DFT results

FeNi2Al3 (space group P-3m1) by r²SCAN -> theoretical energy gap 0.00 eV
Co2PdS3 (space group P42/mmc) by r2SCAN+rVV10 -> net magnetization 0.00 Bohr magnetons per atom
orthorhombic AsCsO₃ (space group Cmc2₁, #36) by r²SCAN -> theoretical energy gap 4.14 eV
monoclinic CClY (space group C2/m, #12) by r2SCAN+rVV10 -> calculated density 3.82 g/cc, signed distance to the hull of all other phases (positive above) 17 meV/atom, energy of cohesion 6.00 eV atom⁻¹, N(E_F) 0.24 per eV per atom
LiMn6Ga2Ge4 (space group Amm2) by r²SCAN -> calculated density 6.50 g/cc, signed distance to the hull of all other phases (positive above) 71 meV/atom, energy of cohesion 3.40 eV atom⁻¹, N(E_F) 0.41 per eV per atom
tetragonal strontium sulfate (space group I4̄2m, #121) by HSE -> net magnetization 0.00 Bohr magnetons per atom
rhombohedral KLaTe₂ (space group R3̄m, #166) by r2SCAN+rVV10 -> calculated density 4.69 g/cc, signed distance to the hull of all other phases (positive above) -90 meV/atom, energy of cohesion 4.28 eV atom⁻¹
orthorhombic CsMnO₃ (space group Pbcm, #57) by r²SCAN -> site magnetic moment (max.) 1.28 Bohr magnetons, net magnetization 0.00 T, ferromagnetic stabilization energy relative to the lowest competing magnetic order -27 meV per magnetic atom
Fe2VO5 (space group Cmc21) by r2SCAN+U -> calculated density 4.47 g/cc, signed distance to the hull of all other phases (positive above) 44 meV/atom
hexagonal AlMgY (space group P6̄2m, #189) by r²SCAN -> shear modulus 47.6 GPa, tensile modulus 113 GPa
AgGaBr4 (space group C2221) by r²SCAN -> atomic volume 33.2 Å³/atom
orthorhombic iron oxyfluoride (space group Amm2, #38) by r2SCAN+rVV10 -> atomic volume 12.1 Å³/atom
tetragonal strontium metavanadate (space group I4/mmm, #139) by HSE -> theoretical energy gap 2.02 eV
monoclinic potassium bisulfate (space group P2₁/m, #11) by r2SCAN+rVV10 -> calculated density 2.42 g/cc, energy of cohesion 4.23 eV atom⁻¹ [experiment: KHSO4 (orthorhombic, Pbca): density 2322 kg/m³ (298 K)]
rhombohedral LaO₆Y₃ (space group R3̄m, #166) by r²SCAN -> calculated density 5.41 g/cc, energy of cohesion 6.72 eV atom⁻¹
tetragonal Be₂Fe₅P (space group I4/mmm, #139) by r²SCAN -> theoretical energy gap 0.00 eV